Calculated properties

Calculations on Cl on O's site next to Nb on Zr's site in monoclinic ZrO2 in P21/c (charge -1, spin 1/2, on the O site with 3 Zr at a mean 2.09 Å, about C1 symmetry, nucleus: Nb with 6 O at 2.12 to 2.34 Å and 1 Cl at 2.39 Å, part of the defect and with the most spin) with HSE06 hybrid DFT (remark: transition-metal guests' couplings missed their lab check; the orbital term is left out, and may be large) yield an anisotropic hyperfine constant b of ⁹³Nb (A∥ = a + 2b) of -72.6 MHz.

Calculations on a Si atom (in Cl3Si; bonded to 3 Cl, and to C of the surface) of reacted SiCl4 (split into Cl3Si (on C and Si) and Cl (on Si)) on clean 4H-SiC (11-20) (θ = 0.93 nm⁻²) with r²SCAN ΔSCF on r²SCAN+rVV10 geometries (remark: not checked against measurements; other products may be lower; less sure, as electrons probably drifted into a level that the hole pulls down) yield a shift in Si 2p3/2 core ionisation energy relative to silicon attached to 4 Cl in SiCl4 gas of -1.55 eV and a final-state effect on the Si 2p3/2 core-electron binding energy shift from Si bonded to 4 Cl in gaseous SiCl4 of -1.83 eV.

With DD-PBE0 on HSE06 geometries, we obtain for C on Al's site next to Mg on Al's site in alpha-Al2O3 in R-3c (charge +3, spin 3/2, about C1 symmetry, nucleus: Mg with 6 O at 1.94 to 2.11 Å, part of the defect, 3.57 Å from the atom with the most spin) (remark: the ground state is unsure) an e²qQ/h for ²⁵Mg of 10.7 MHz and a Voronoi spin population of the atom of 0.000 electrons.

With r²SCAN ΔSCF on HSE06 geometries, we obtain for an O atom (bonded to 2 Si at 1.60 to 1.66 Å with an angle of 136°; 3.3 Å from the defect's centre; 0.6 Å into the Si from the interface) at a Si dangling bond (backed by three Si, a model of the Pb1 centre) with P in place of the Si (charge 0; 0.6 Å into the Si from the interface) in a stack of SiO2/Si(001) interface (remark: atoms' shifts narrowly missed their lab check; one small model of the interface) an O 1s CLS vs. the same atom with the defect absent of 0.07 eV.

Calculations on the reaction Ru(dmbd)(CO)3* → Ru(CH3C(CH2)C(CH2)CH2)(CO)3* + H* on Al-terminated RuAl(100) precovered with 1.2 dmbd per nm² (1.61 nm² cell, dmbd: 2,3-dimethylbutadiene) with harmonic transition-state theory on optB88-vdW//rev-vdW-DF2 (remark: the same calculation in rev-vdW-DF2 missed its lab check on clean surfaces' barriers; the barrier may be far too high, as the path may not begin at the reactant's lowest pose; any barrier to entering the layer is left out; may be too fast, as any rise to the separated fragments isn't counted) yield a log10 of the reactive sticking coefficient at 300 °C, neglecting site blocking by the layer of -4.7.

Calculations on an O atom (bonded to 1 In, 1 Ga and 1 Zn; to 1 In, 1 Ga and 2 Zn without the defect; 2.86 Å from the defect) at an O vacancy holding one H (charge +1; as H on metal; the missing O was bonded to 1 In and 2 Zn; nearest metals Zn at 1.7 Å, Zn at 1.7 Å, Zn at 2.8 Å, In at 3.0 Å and In at 3.3 Å) in amorphous indium gallium zinc oxide with an atomic ratio of In:Ga:Zn = 1:1:4 with LAK on r²SCAN geometries (remark: such values missed their lab check; a learned potential made the glass; includes a lasting rearrangement of the glass) yield a ¹⁷O quadrupole coupling C_Q (eQV_zz/h) of 3.29 MHz.

With HSE06 hybrid DFT, we obtain for a Rh-for-Al substitution in tetragonal InAlP2 in P-4m2 (remark: less sure for a partly filled d or f shell) a (2-/-) CTL above the VBM of 1.90 eV and a (2-/-) CTL below the CBM of 0.37 eV.

Calculations on a shorted capacitor of polar (Pca21) Hf0.5Zr0.5O2 (001) between Mo(110) electrodes (8 cation planes thick, ordered alloy, bcc Mo strained to fit the film, abrupt single-domain model, polarization counted from cubic fluorite, with Nb in place of all the outermost cations and 1/2 O added for each outermost cation at its top interface, polarized away from the top interface) with LDA on r²SCAN+rVV10 geometries (remark: not checked against measurements) yield a change in electron barrier height at the top interface relative to the stoichiometric interface of 0.51 eV.